{"compound": "Ti3NbS6", "space_group": "R-3", "method": "DFT (r2SCAN)", "Weiss temperature [K]": 1.7}
{"compound": "Mg5Ni", "space_group": "C2/m", "method": "DFT (r2SCAN)", "Bader partial charge averaged over Ni sites [e]": -4.72}
{"compound": "body-centered cubic rubidium", "method": "PBE+D3", "orientation-averaged shear modulus G [GPa]": 1.06, "effective isotropic Young modulus Y [GPa]": 2.86, "ν_iso": 0.349, "elastic constant C11 [GPa]": 3.6, "elastic constant C12 [GPa]": 3.0, "elastic constant C13 [GPa]": 3.0, "experimental value": "shear modulus = 0.91 GPa (bcc, 298 K, annealed), Young's modulus = 2.3 GPa, Poisson's ratio = 0.3 (bcc), C11 = 2.96 GPa (single crystal, 298 K), C12 = 2.5 GPa (bcc, 298 K)"}
{"compound": "orthorhombic IrSi(101) deposited on orthorhombic SnS(100)", "method": "r2SCAN+rVV10", "remark": "this method failed a lab check: work of separation", "work per unit area to separate the interface into two free surfaces [J/m²]": 0.79}
{"compound": "Na3Ag2IrO6", "space_group": "C2/m", "method": "DFT (r2SCAN)", "electric field gradient V_zz at Ir [×10²¹ V/m²]": 1.99, "η_Q(Ir)": 0.11, "absolute value of the nuclear quadrupole coupling constant of iridium [MHz]": 39.3, "highest pure quadrupole resonance frequency of iridium [MHz]": 19.7}
{"compound": "Fe5Pt4", "space_group": "I4/mmm", "method": "r2SCAN + spin-orbit coupling", "orbital moment of Pt for c-axis magnetisation [Bohr magnetons]": 0.067, "m_orb(Pt) for M ∥ a [Bohr magnetons]": 0.083}
{"compound": "Fe3Pt", "space_group": "I4/mmm", "method": "DFT (r2SCAN)", "electric field gradient V_zz at Pt [×10²¹ V/m²]": 2.42, "η_Q(Pt)": 0.00}
{"compound": "cubic ZrRu(100) deposited on orthorhombic PtGe2(101)", "method": "r2SCAN+rVV10", "remark": "the work of separation and contact potential missed their lab checks", "contact potential difference (CPD) [eV]": -0.16}
{"compound": "Ti2Co12P7", "space_group": "P-6", "method": "r2SCAN + spin-orbit coupling", "magnetocrystalline anisotropy coefficient [MJ/m³]": 0.50, "magnetocrystalline anisotropy energy [meV per magnetic atom]": 0.24, "anisotropy field [T]": 3.4, "κ (magnetic hardness)": 2.13, "theoretical limit of the magnetic energy product (BH)_max [kJ/m³]": 28}
{"compound": "Ag2CdSnS4", "space_group": "Pm", "method": "HSE06 + spin-orbit coupling", "undoped conductivity-to-relaxation-time ratio in the third most conductive principal direction at 300 K [×10¹⁸ per Ω m s]": 0.00026, "undoped conductivity-to-relaxation-time ratio in the third most conductive principal direction at 600 K [×10¹⁸ per Ω m s]": 0.044, "undoped conductivity-to-relaxation-time ratio in the third most conductive principal direction at 900 K [×10¹⁸ per Ω m s]": 0.30}
{"compound": "beta-Ga2O3", "space_group": "C2/m", "system": "interstitial Pd, in the growth that favours it most", "method": "r2SCAN with HSE06 band edges", "remark": "further charges may be stable", "energy of formation for net charge +3 with the electron chemical potential at the VBM [eV]": -1.32, "energy of formation for net charge +2 with the electron chemical potential at the VBM [eV]": -0.45}
{"compound": "non-crystalline Nb2O5", "system": "cobalt substitutional on niobium", "method": "hybrid DFT (HSE06)", "remark": "this method missed its lab check; a learned potential made the glass; only 2 of 6 sites gave a value", "standard deviation of the vertical -2 → -1 trap level above the valence band edge, taken over sites [eV]": 0.36, "standard deviation of the vertical -4 → -3 trap level above the valence band edge, taken over sites [eV]": 0.23}